Calculations on a Ga_Al center (6-fold site) in rhombohedral CaY2Cu2Al7 [R-3m] (sublattice concentration 1/28) with HSE yield an average DOS within approximately ±0.4 eV of the Fermi level of 0.314 states/eV per atom.

With GGA-PBEsol, we obtain for a neutral V_Fr center (6-fold site) in monoclinic Fr4IrO4 [C2/m] (36 atoms per supercell) (remark: not the ground state; doubtful) a net spin magnetization integrated over the cell of 11 μB.

Calculations on monoclinic Cd2SnO4 [C2/m] with mBEEF (remark: doubtful: it includes the strain energy of another functional's geometry) yield an E_f of -1.44 eV per atom.

Calculations on LiCuAl2Se4 [I-42m] with SCAN+rVV10 yield an E_f of -0.96 eV per atom.

Calculations on an Au_Co center (site 1 of 5) in trigonal Fe3Co5 [P3m1] (x_Au = 20%) with PBEsol+SOC (remark: doubtful) yield a net spin magnetization integrated over the cell of 14.38 μB.

Calculations on a neutral V_O center (site 2 of 3) in johachidolite (CaAlB3O7) (48 atoms per supercell) with GW (G0W0 from r²SCAN) yield a theoretical max. energy gap near EF of 6.187 eV and a theoretical occupied-unoccupied gap of 6.187 eV.

Calculations on a Sn_Si center in X1-Lu2SiO5 (sublattice concentration 1/4) with r²SCAN yield an a-axis lattice constant of 9.173 angstrom, a b of 6.729 angstrom, a lattice constant c of 6.636 angstrom, a doped-site bond distance d_avg, averaged over the 4 nearest neighbours of 1.932 angstrom and a change in average atomic volume of 4.034 %.

Calculations on orthorhombic Au3Cu [Cmmm] with r²SCAN yield an average DOS within approximately ±0.4 eV of the Fermi level of 0.267 states/eV per atom.

With HSE, we obtain for a neutral V_Mo center (site 1 of 5) in monoclinic TaMo7N8 [Cm] (32 atoms per supercell) an average DOS within approximately ±0.4 eV of the Fermi level of 0.338 states/eV per atom.

Calculations on a Cl_O center (next to 5 Li and 1 Ru) in monoclinic Li3RuO4 [P2/c] (sublattice concentration 1/16) with GGA-PBEsol yield a net spin magnetization integrated over the cell of 1 μB and a highest spin magnetic moment among all atomic sites of 1.431 μB.

Calculations on an Ag_Ni center in CuAu-type NiPt (x_Ag = 25%) with TPSS yield an average DOS within approximately ±0.4 eV of the Fermi level of 1.248 states/eV per atom, a degree of spin polarisation around EF of -37.51 %, a net spin magnetization integrated over the cell of 3.381 μB and a highest spin magnetic moment among all atomic sites of 0.796 μB.

With GGA-PBEsol, we obtain for monoclinic Sn3Ge3Si5C [Cm] an average DOS within approximately ±0.4 eV of the Fermi level of 0.129 states/eV per atom and an E_mix (ref. Sn6Si5C and Ge6Si5C, both Cm) of 0.587 meV per atom.

With r²SCAN, we obtain for a Mn_Ta center in trirutile NiTa2O6 (sublattice concentration 1/8) (remark: doubtful: the moment doesn't fit the electron count, so bands are partly filled on this k-mesh) a net spin magnetization integrated over the cell of 10.8 μB and a highest spin magnetic moment among all atomic sites of 2.675 μB.

Calculations on the (110) surface of half-Heusler TiRhSb [F-43m] (4.3 Å film) with HSE yield a theoretical energy band gap of 0.88 eV.

With r²SCAN, we obtain for a neutral Ag_i center in triclinic CaAu10Ag2 [P-1] (26 atoms per supercell) an average DOS within approximately ±0.4 eV of the Fermi level of 0.264 states/eV per atom.

With GGA-PBEsol, we obtain for AgNCO [R-3] an E_f of 0.33 eV per atom.

With r²SCAN, we obtain for Sc8As2Se5S [Immm] an avg. distance from S to its 6 NNs of 2.729 angstrom.

Calculations on a Ni_Ag center in tetragonal AgGaTe2 [I-42d] (sublattice concentration 1/8) with MACE-MPA-0 (machine-learned potential) yield a substitution energy E_sub of 0.62 eV.

Calculations on the (110) facet of cubic NaBa2RuO6 [Fm-3m] (d_slab = 5.8 Å) with GGA-PBEsol yield an E_vac − EF of 4.26 eV.

With r²SCAN+D3(BJ)-ATM, we obtain for the (11-20) facet of trigonal KNaPH [P3m1] (d_slab = 14.9 Å) an electron affinity (EA) of 1.59 eV.

Calculations on a Te_S center in monoclinic SnS [P2_1/m] (sublattice concentration 1/16) with rVV10 yield a substitution energy E_sub of 0.97 eV.

With optB88-vdW, we obtain for Pt3Bi2Se2 [I213] an average DOS within approximately ±0.4 eV of the Fermi level of 0.263 states/eV per atom.

With DFT-LDA, we obtain for the (100) facet of tetragonal CaPt2Ga2 [P4/nmm] (d_slab = 8.2 Å) (remark: doubtful: it includes the strain energy of another functional's geometry) an E_surf of 1.31 J/m2.

With MS1, we obtain for a neutral Se_Te center (site 2 of 3) in monoclinic Ga4Se3Te3 [Cm] (pure-element reservoirs, 30-atom supercell) (remark: doubtful: it includes the strain energy of another functional's geometry) a defect formation energy of -0.44 eV.